amorphous Ga-Zn mixed oxide with a molar Ga-to-Zn ratio of 1:5, O atom (of a hydroxyl; neighbours Zn at 1.92 Å (which has 4 O), Zn at 1.95 Å (4 O); H at 0.991 Å; 0.99 Å from the defect) at interstitial H (charge +1; as a hydroxyl; nearest metals Zn at 2.5 Å, Zn at 2.5 Å, Zn at 2.6 Å, Zn at 2.8 Å and Zn at 2.9 Å) by DFT (r2SCAN) (remark: such values missed their lab check; a learned potential made the glass; includes a lasting rearrangement of the glass) -> ¹⁷O NMR quadrupolar coupling parameter C_Q -5.46 MHz, electric field gradient asymmetry parameter 0.72